Computed values

V2Cr2GaSe8 in Imm2, (110) surface, 10.1 Å film / HSE / net magnetization 0.69 Bohr magnetons per atom
Mn2Co3Al in Cmmm, (010) surface, 11.9 Å film / HSE / net magnetization 1.91 Bohr magnetons per atom
(101̄0) SnCoF₆ surface in R3̄, rhombohedral, t_film = 4.5 Å / GGA-PBEsol / net magnetization 0.38 Bohr magnetons per atom
(101̄1) Fe₆MnGe₆ surface in P6/mmm, hexagonal, t_film = 7.5 Å / r²SCAN / net magnetization 1.46 Bohr magnetons per atom
(001) wolframite-type MoFeO₄ surface, t_film = 7.3 Å / GGA-PBEsol / net magnetization 0.67 Bohr magnetons per atom
(001) FeKCl₄ surface in P2₁/c, monoclinic, t_film = 14.6 Å / GGA-PBEsol / net magnetization 0.83 Bohr magnetons per atom
CrSbS3 in Pnma, (001) surface, 12.5 Å film / GGA-PBEsol / net magnetization 0.60 Bohr magnetons per atom
Mg2Cu2HfSiO8 in C2/m / SOGGA / net magnetization 0.14 Bohr magnetons per atom
Fe4Pd5 in I4/mmm, (100) surface, 8.0 Å film / GGA-PBEsol / net magnetization 1.50 Bohr magnetons per atom
(100) Cr₂Y₂CSi₂ surface in C2/m, monoclinic, t_film = 12.8 Å / optPBE-vdW / net magnetization 0.36 Bohr magnetons per atom
MoVS₂TeSe in Pm, monoclinic / TM / net magnetization 0.14 Bohr magnetons per atom
Au₄Ti₃ in I4/mmm, tetragonal / r²SCAN / net magnetization 0.08 Bohr magnetons per atom
RhIr₂Cr in I4̄m2, tetragonal / MS0 / net magnetization 0.40 Bohr magnetons per atom
(110) InFe₂Nb surface in Fm3̄m, cubic, t_film = 4.3 Å / GGA-PBEsol / net magnetization 0.40 Bohr magnetons per atom
(101̄0) CrAgTe₂ surface in R3̄m, rhombohedral, t_film = 4.5 Å / WC / net magnetization 0.77 Bohr magnetons per atom
(112̄0) FeNaO₆I surface in P312, trigonal, t_film = 7.5 Å / r2SCAN+rVV10 / net magnetization 0.37 Bohr magnetons per atom
CoMgO₃ in R3̄, rhombohedral / r2SCAN+rVV10 / net magnetization 0.20 Bohr magnetons per atom
Ni8N in Fm-3m, (111) surface, 4.1 Å film / GGA-PBEsol (remark: doubtful) / net magnetization 0.32 Bohr magnetons per atom
Sn₄In₄RuMn₃ in P4, tetragonal / GGA-PBEsol / net magnetization 0.64 Bohr magnetons per atom
PdNi3 in P4/mmm, (110) surface, 5.5 Å film / GGA-PBEsol / net magnetization 0.64 Bohr magnetons per atom
CdI2-type VBr₂, two-dimensional crystal, 2 layers thick / LDA (remark: not the ground state) / net magnetization 1.00 Bohr magnetons per atom
VGeO4 in I41md / LAK / net magnetization 0.17 Bohr magnetons per atom
MnGeCl₄ in C2/m, monoclinic / r2SCAN+rVV10 / net magnetization 0.83 Bohr magnetons per atom
CoAgF₄ in Cmmm, orthorhombic / vdW-DF2 (remark: not the ground state) / net magnetization 0.54 Bohr magnetons per atom